| Formula | Space group | experimental value | Functional | Remark | B/G | P-wave velocity VP [km/s] | Sound velocity vT (shear mode) [km/s] | Debye velocity [km/s] | Debye temperature (ΘD) [K] | κL,min [W m-1 K-1] |
|---|---|---|---|---|---|---|---|---|---|---|
| ScTiRh | P4/nmm | - | r2SCAN meta-GGA | metallic, and in good metals electrons carry most of the heat | 2.03 | 5.67 | 3.09 | 3.45 | 398 | 0.99 |
| ζ-Mn2N | - | - | r2SCAN meta-GGA | metallic, and in good metals electrons carry most of the heat | 1.30 | 6.05 | 3.73 | 4.11 | 549 | 1.5 |
| Sc2In3Al | Cmmm | - | r2SCAN meta-GGA | metallic, and in good metals electrons carry most of the heat | 1.56 | 4.74 | 2.79 | 3.09 | 332 | 0.75 |
| Ca2NI | P63/mmc | - | r2SCAN meta-GGA | - | 1.54 | 5.06 | 2.99 | 3.31 | 348 | 0.76 |
| Y12Fe6Bi | Im-3 | - | r2SCAN meta-GGA | metallic, and in good metals electrons carry most of the heat | 2.19 | 3.91 | 2.08 | 2.32 | 236 | 0.52 |
| MgCdSeS | P3m1 | - | r²SCAN+rVV10 | - | 3.50 | 4.40 | 2.00 | 2.26 | 228 | 0.54 |
| Pb4O(PO4)2 | P21/c | - | r2SCAN meta-GGA | - | 1.49 | 2.97 | 1.77 | 1.96 | 231 | 0.57 |
| ScZrCo2 | P4/mmm | - | r2SCAN meta-GGA | metallic, and in good metals electrons carry most of the heat | 1.70 | 5.73 | 3.29 | 3.66 | 432 | 1.1 |
| Nb2O3F3 | R-3m | - | r2SCAN meta-GGA | metallic, and in good metals electrons carry most of the heat | 2.37 | 7.93 | 4.12 | 4.61 | 549 | 1.4 |
| In2ZrSe3 | P21/m | - | r²SCAN+rVV10 | - | 1.99 | 2.63 | 1.44 | 1.61 | 160 | 0.34 |
| HfNb2As | Cmcm | - | r2SCAN meta-GGA | metallic, and in good metals electrons carry most of the heat | 1.95 | 5.36 | 2.96 | 3.29 | 372 | 0.90 |
| Ca2ZnIn | Fm-3m | - | r2SCAN meta-GGA | metallic, and in good metals electrons carry most of the heat | 1.72 | 4.05 | 2.32 | 2.57 | 257 | 0.54 |
| rhombohedral CrCl3 | R-3 | CrCl3 (phase not stated): Debye temperature 100 K (calorimetric, Debye fit near T = 0.3 theta) | r²SCAN+U+rVV10 | - | 1.67 | 3.80 | 2.19 | 2.44 | 258 | 0.58 |
| LaCuNb2O7Cl | P4/mmm | - | r2SCAN meta-GGA | - | 2.89 | 6.74 | 3.28 | 3.68 | 448 | 1.2 |
| Mn2CoB2 | P4/mbm | - | r2SCAN meta-GGA | metallic, and in good metals electrons carry most of the heat | 1.38 | 7.89 | 4.79 | 5.29 | 755 | 2.2 |
| ordered Cs0.5Li0.5NH2SO3 | P-1 | - | r2SCAN meta-GGA | - | 2.00 | 3.44 | 1.88 | 2.10 | 268 | 0.74 |